Computed values

formula & space group & functional & result \\
\hline
tetragonal Ba$_{2}$CaO$_{2}$I$_{2}$ & I4/mmm & r2SCAN + SOC & valence-band spin splitting 0.00 meV; VB spin-splitting coefficient α 0.00 eV Å; conduction-band spin splitting 0.00 meV; conduction-band spin-splitting coefficient α 0.00 eV Å \\
MgCd3O4 & P-43m & r2SCAN + SOC & valence-band spin splitting 6 meV; VB spin-splitting coefficient α 0.11 eV Å; conduction-band spin splitting 0.00 meV \\
monoclinic C$_{7}$H$_{7}$FN$_{2}$S & P2$_{1}$/c & r2SCAN + SOC & valence-band spin splitting 0.00 meV; VB spin-splitting coefficient α 0.00 eV Å; conduction-band spin splitting 0.00 meV; conduction-band spin-splitting coefficient α 0.00 eV Å \\
NbTeO5 & P1 & r2SCAN + SOC & valence-band spin splitting 8 meV; conduction-band spin splitting 76 meV \\
triclinic CsPO$_{2}$S & P$\bar{1}$ & r2SCAN + SOC & valence-band spin splitting 0.00 meV; VB spin-splitting coefficient α 0.00 eV Å; conduction-band spin splitting 0.00 meV; conduction-band spin-splitting coefficient α 0.00 eV Å \\
C10H10Cl2N2O8 & P21/c & r2SCAN + SOC & valence-band spin splitting 0.00 meV; VB spin-splitting coefficient α 0.00 eV Å; conduction-band spin splitting 0.00 meV; conduction-band spin-splitting coefficient α 0.00 eV Å \\
monoclinic sodium platinum sulfide Na$_{2}$PtS$_{3}$ & C2/m & r2SCAN + SOC & valence-band spin splitting 0.00 meV; VB spin-splitting coefficient α 0.00 eV Å; conduction-band spin splitting 0.00 meV; conduction-band spin-splitting coefficient α 0.00 eV Å \\
orthorhombic magnesium indium gallium oxide MgInGaO$_{4}$ & Imma & r2SCAN + SOC & valence-band spin splitting 0.00 meV; VB spin-splitting coefficient α 0.00 eV Å; conduction-band spin splitting 0.00 meV; conduction-band spin-splitting coefficient α 0.00 eV Å \\
LaAuOS & Cmme & r2SCAN + SOC & valence-band spin splitting 0.00 meV; VB spin-splitting coefficient α 0.00 eV Å; conduction-band spin splitting 0.00 meV; conduction-band spin-splitting coefficient α 0.00 eV Å \\
RbAgCaCl4 & P21/m & r2SCAN + SOC & valence-band spin splitting 0.00 meV; VB spin-splitting coefficient α 0.00 eV Å; conduction-band spin splitting 0.00 meV; conduction-band spin-splitting coefficient α 0.00 eV Å \\
RbSrYCl6 & P-31c & r2SCAN + SOC & valence-band spin splitting 0.00 meV; VB spin-splitting coefficient α 0.00 eV Å; conduction-band spin splitting 0.00 meV; conduction-band spin-splitting coefficient α 0.00 eV Å \\
α-KNO3 & Pnma & r2SCAN + SOC & valence-band spin splitting 0.00 meV; VB spin-splitting coefficient α 0.00 eV Å; conduction-band spin splitting 0.00 meV; conduction-band spin-splitting coefficient α 0.00 eV Å \\